Calculated properties

GaN (P63mc), Be on Ga's site at the extrinsic stacking fault on (0001), charge -1 | r2SCAN meta-GGA | Bader charge on Be at the site closest to the fault plane: 1.73 e | nearest-neighbor distance of Be on the site nearest the fault plane: 1.826 Å | QTAIM charge of Be at a site remote from the fault: 1.74 e | shortest bond length of Be in the bulk-like region away from the fault: 1.829 Å
wurtzite BeO (P63mc), interstitial H, charge -1 | r2SCAN meta-GGA | 3-atom average of the Be net atomic charge (Bader) at 1.4 Å from the defect center: 1.72 e | 6-atom average of the O net atomic charge (Bader) at 2.0 Å from the defect center: -1.72 e | 3-atom average of the Be net atomic charge (Bader) at 2.3 Å from the defect center: 1.72 e | 4-atom average of the Be net atomic charge (Bader) at 3.2 Å from the defect center: 1.72 e | 3-atom average of the O net atomic charge (Bader) at 3.3 Å from the defect center: -1.72 e
added Be atom in a-Si3N4, 0 charge state, average over supercells | r2SCAN meta-GGA (remark: a learned potential made the glass; the guest binds to a flaw of the glass in some cells) | Bader net charge qB of Be at the initial site of the migration path: 1.73 e | total magnetic moment in the initial state of migration: 0 μ_B | d_min(Be–X), X = any atom, migration initial state: 1.61 Å | E_strain(IS) of the amorphous host, migration: 4.85 eV